Simulation summary

Task: estimate the ωB97M-V//r2SCAN+rVV10 result for the etch step (*Ge)2(*GeH)SiH + F2(g) → (*Ge)2SiHF + *GeHF (F2 breaking the Si-Ge dimer bond) on Si0.5Ge0.5(100)-2×1 capped with one H per dimer atom (bonded neighbors of one Si in the initial state: H (1.49 Å), Ge (2.38 Å), Ge (2.39 Å), Ge (2.44 Å), lateral cell area 1.22 nm²) (remark: not checked against measurements; one random arrangement of the alloy).
Answer: product energy with respect to the separated reactants -7.16 eV and reaction energy ΔE = E(product) − E(separated reactants), most favorable site found -7.34 eV

Q: What does PBE0-D3(BJ)//ωB97X-D3(BJ) give for the splitting of a free WSCl3 molecule into neutral WCl3 and S fragments (remark: not checked against measurements)?
A: The bond dissociation energy (BDE) at 0 K is 4.90 eV.